Computed values

PtAl4Ge (P4/mmm), (101) surface, 10.3 Å film by r2SCAN+SOC => electronic DOS in a window of about ±0.2 eV centered on the Fermi energy 0.151 states/eV per atom
HfAuAl (P63/mmc), (11-20) surface, 4.4 Å film by DFT (PBEsol) => electronic DOS in a window of about ±0.2 eV centered on the Fermi energy 0.888 states/eV per atom
La<sub>6</sub>GeSe<sub>5</sub> (C2/m, monoclinic), (010) face, thickness t = 19.3 Å by HSE06 hybrid DFT => electronic DOS in a window of about ±0.2 eV centered on the Fermi energy 0.411 states/eV per atom
AgNiS<sub>2</sub> (P6<sub>3</sub>/mmc, hexagonal), (11-20) face, thickness t = 5.0 Å by DFT (PBEsol) => electronic DOS in a window of about ±0.2 eV centered on the Fermi energy 0.540 states/eV per atom